Relaxed structures from a DFT study of the ligand transfer F* + BCl3 → Cl* + BFCl2, which hands Cl to a top Zn atom (originally bonded to 4 F and 1 O) on fluorinated wurtzite ZnO(10-10), with 11.9 F per nm²

They can include metastable forms and reference structures, such as a clean host or a free molecule. Learned potentials proposed many of the starting structures, and made any amorphous part.

A slab (BCl3F32O48Zn64), relaxed in r2SCAN+rVV10 with the first 72 atoms held:
148
Lattice="12.232 0 0 -5.4269 10.9622 0 0 0 30" pbc="T T F"
F 7.604 2.604 6
F 3.189 5.344 6
F -1.225 8.085 6
F 6.592 10.825 6
F 5.708 0.108 6.566
F 1.293 2.848 6.566
F 9.11 5.589 6.566
F 4.696 8.329 6.566
Zn 0.763 1.065 7.164
Zn 8.58 3.806 7.164
Zn 4.166 6.546 7.164
Zn -0.249 9.287 7.164
Zn 6.806 1.475 7.353
Zn 2.391 4.216 7.353
Zn -2.023 6.957 7.353
Zn 5.794 9.697 7.353
O 2.419 0.333 7.753
O 10.237 3.073 7.753
O 5.822 5.814 7.753
O 1.407 8.554 7.753
F 8.484 0.379 7.923
F 4.069 3.119 7.923
F -0.345 5.86 7.923
F 7.472 8.6 7.923
O 11.643 0.29 8.563
Zn 10.093 1.431 8.645
O 7.228 3.031 8.563
Zn 5.678 4.171 8.645
O 2.813 5.771 8.563
Zn 1.264 6.912 8.645
O -1.601 8.512 8.563
Zn -3.151 9.652 8.645
Zn 3.641 1.34 8.679
Zn -0.774 4.081 8.679
Zn 7.043 6.822 8.679
Zn 2.629 9.562 8.679
F 5.519 0.695 8.988
F 1.105 3.436 8.988
F 8.922 6.176 8.988
F 4.507 8.917 8.988
Zn 12.2 0.006 10.413
Zn 7.785 2.747 10.413
Zn 3.371 5.487 10.413
Zn -1.044 8.228 10.413
O 9.46 1.704 10.505
O 5.045 4.444 10.505
O 0.63 7.185 10.505
O -3.784 9.925 10.505
O 3.331 1.725 10.573
O -1.083 4.466 10.573
O 6.734 7.206 10.573
O 2.319 9.947 10.573
Zn 6.114 0.017 10.766
Zn 1.699 2.757 10.766
Zn -2.716 5.498 10.766
Zn 5.102 8.238 10.766
Zn 9.171 0.023 11.44
Zn 10.832 2.724 11.447
Zn 4.756 2.763 11.44
Zn 0.342 5.504 11.44
Zn 6.417 5.465 11.447
Zn -4.073 8.244 11.44
Zn 2.002 8.205 11.447
Zn -2.412 10.946 11.447
O 0.27 1.677 11.48
O 6.446 1.766 11.519
O 8.087 4.417 11.48
O 2.031 4.507 11.519
O -2.384 7.247 11.519
O 3.673 7.158 11.48
O -0.742 9.898 11.48
O 5.433 9.988 11.519
O 8.673 0.391 13.31
Zn 0.802 1.321 13.349
O 10.306 3.023 13.346
O 4.246 3.135 13.3
Zn 8.624 4.055 13.339
O 5.881 5.787 13.333
O -0.167 5.884 13.304
Zn 4.188 6.808 13.346
O 1.456 8.516 13.337
O 7.676 8.626 13.322
O 2.48 0.277 13.353
Zn 6.988 1.398 13.375
Zn 2.569 4.154 13.377
Zn -1.84 6.91 13.38
Zn -0.229 9.546 13.352
Zn 5.978 9.624 13.379
Zn 3.916 1.377 14.031
Zn -0.494 4.125 14.027
Zn 7.332 6.856 14.014
Zn 2.885 9.603 14.047
O 5.547 0.337 14.212
O 1.132 3.082 14.199
O 8.959 5.815 14.193
O 4.522 8.565 14.189
O 7.258 3.075 14.315
O 2.832 5.822 14.334
O 11.715 0.31 14.363
Zn 10.031 1.341 14.421
Zn 5.589 4.114 14.393
Zn 1.154 6.863 14.44
O -1.577 8.567 14.364
Zn -3.25 9.606 14.486
F 3.287 2.031 15.785
F -1.054 4.824 15.809
F 6.69 7.59 15.76
F 2.259 10.244 15.822
Zn 1.429 2.714 16.099
Zn 9.286 5.415 16.08
Zn 4.786 8.188 16.09
Zn 0.393 10.924 16.117
Zn 7.924 2.772 16.151
O 5.027 4.435 16.233
Zn 3.458 5.556 16.191
Zn -0.959 8.3 16.235
Zn 0.071 0.038 16.25
O 9.458 1.632 16.258
O 0.593 7.159 16.288
O -3.778 9.864 16.404
F 6.305 1.736 16.839
F -2.591 7.213 16.834
F 5.199 9.982 16.786
F 1.827 4.505 16.865
O 8.088 4.414 17.033
O 3.567 7.216 17.049
O 0.236 1.713 17.067
O -0.863 9.975 17.078
Zn 4.674 2.906 17.405
Zn 7.904 8.226 17.355
Zn 9.006 0.107 17.475
Zn 0.151 5.582 17.474
Zn 6.428 5.106 17.631
Zn 10.8 2.407 17.671
Zn 1.945 7.952 17.696
Zn -2.449 10.786 17.718
F 3.582 1.644 18.21
F -0.974 4.201 18.225
F 6.772 6.891 18.16
F 2.455 9.752 18.263
F 9.829 1.212 18.83
F 5.522 3.915 18.819
F 6.873 9.475 18.886
Cl 0.783 6.823 19.292
F -3.455 8.346 19.28
Cl -3.346 10.929 19.841
B -4.351 9.292 19.854
Cl 7.298 8.879 21.478

A slab (BCl3F32O48Zn64), relaxed in r2SCAN+rVV10 with the first 72 atoms held:
148
Lattice="12.232 0 0 -5.4269 10.9622 0 0 0 30" pbc="T T F"
F 7.604 2.604 6
F 3.189 5.344 6
F -1.225 8.085 6
F 6.592 10.825 6
F 5.708 0.108 6.566
F 1.293 2.848 6.566
F 9.11 5.589 6.566
F 4.696 8.329 6.566
Zn 0.763 1.065 7.164
Zn 8.58 3.806 7.164
Zn 4.166 6.546 7.164
Zn -0.249 9.287 7.164
Zn 6.806 1.475 7.353
Zn 2.391 4.216 7.353
Zn -2.023 6.957 7.353
Zn 5.794 9.697 7.353
O 2.419 0.333 7.753
O 10.237 3.073 7.753
O 5.822 5.814 7.753
O 1.407 8.554 7.753
F 8.484 0.379 7.923
F 4.069 3.119 7.923
F -0.345 5.86 7.923
F 7.472 8.6 7.923
O 11.643 0.29 8.563
Zn 10.093 1.431 8.645
O 7.228 3.031 8.563
Zn 5.678 4.171 8.645
O 2.813 5.771 8.563
Zn 1.264 6.912 8.645
O -1.601 8.512 8.563
Zn -3.151 9.652 8.645
Zn 3.641 1.34 8.679
Zn -0.774 4.081 8.679
Zn 7.043 6.822 8.679
Zn 2.629 9.562 8.679
F 5.519 0.695 8.988
F 1.105 3.436 8.988
F 8.922 6.176 8.988
F 4.507 8.917 8.988
Zn 12.2 0.006 10.413
Zn 7.785 2.747 10.413
Zn 3.371 5.487 10.413
Zn -1.044 8.228 10.413
O 9.46 1.704 10.505
O 5.045 4.444 10.505
O 0.63 7.185 10.505
O -3.784 9.925 10.505
O 3.331 1.725 10.573
O -1.083 4.466 10.573
O 6.734 7.206 10.573
O 2.319 9.947 10.573
Zn 6.114 0.017 10.766
Zn 1.699 2.757 10.766
Zn -2.716 5.498 10.766
Zn 5.102 8.238 10.766
Zn 9.171 0.023 11.44
Zn 10.832 2.724 11.447
Zn 4.756 2.763 11.44
Zn 0.342 5.504 11.44
Zn 6.417 5.465 11.447
Zn -4.073 8.244 11.44
Zn 2.002 8.205 11.447
Zn -2.412 10.946 11.447
O 0.27 1.677 11.48
O 6.446 1.766 11.519
O 8.087 4.417 11.48
O 2.031 4.507 11.519
O -2.384 7.247 11.519
O 3.673 7.158 11.48
O -0.742 9.898 11.48
O 5.433 9.988 11.519
O 8.671 0.39 13.31
Zn 0.808 1.327 13.342
O 10.298 3.036 13.346
O 4.25 3.13 13.306
Zn 8.614 4.07 13.348
O 5.888 5.774 13.344
O -0.164 5.875 13.308
Zn 4.199 6.797 13.341
O 1.467 8.513 13.341
O 7.662 8.608 13.317
Zn -0.22 9.542 13.349
O 2.485 0.282 13.352
Zn 6.992 1.405 13.371
Zn 2.579 4.159 13.371
Zn -1.846 6.892 13.38
Zn 5.981 9.627 13.373
Zn 3.918 1.375 14.043
Zn -0.499 4.121 14.045
Zn 2.908 9.594 14.038
Zn 7.315 6.861 14.065
O 5.553 0.339 14.201
O 1.142 3.089 14.19
O 8.952 5.82 14.218
O 4.54 8.55 14.187
O 11.687 0.335 14.317
O 7.253 3.076 14.324
O 2.849 5.816 14.345
Zn 10.012 1.362 14.424
Zn 5.577 4.111 14.423
Zn 1.168 6.851 14.429
O -1.563 8.55 14.352
Zn -3.243 9.581 14.451
F 3.332 2.056 15.826
F -1.078 4.815 15.828
F 6.714 7.52 15.85
F 2.302 10.25 15.817
Zn 1.456 2.722 16.082
Zn 9.253 5.445 16.116
Zn 4.833 8.17 16.081
Zn 0.428 10.92 16.093
Zn 0.097 0.053 16.175
Zn 7.88 2.791 16.169
Zn 3.475 5.549 16.204
Zn -0.924 8.265 16.213
O 9.427 1.654 16.272
O 5.018 4.395 16.273
O 0.633 7.126 16.288
O -3.806 9.858 16.31
F 5.219 9.997 16.721
F 6.272 1.734 16.874
F 1.853 4.488 16.891
F -2.546 7.213 16.884
O 0.207 1.735 16.982
O 8.056 4.425 17.062
O 3.625 7.206 17.073
O -0.775 9.931 17.056
Zn 9.03 0.084 17.439
Zn 4.6 2.823 17.467
Zn 0.161 5.563 17.474
Zn 8.012 8.311 17.536
Zn 10.792 2.429 17.615
Zn 6.393 5.132 17.655
Zn 1.978 7.936 17.685
Zn -2.428 10.637 17.68
F -0.968 4.189 18.246
F 3.495 1.468 18.261
F 6.971 6.88 18.273
F 2.493 9.737 18.261
F 9.947 1.131 18.816
F 5.421 3.931 18.824
F -3.275 9.359 18.857
Cl 0.842 6.786 19.292
F 0.305 0.609 19.667
Cl 5.772 9.285 19.678
B 6.186 10.882 20.296
Cl 10.953 0.493 21.792
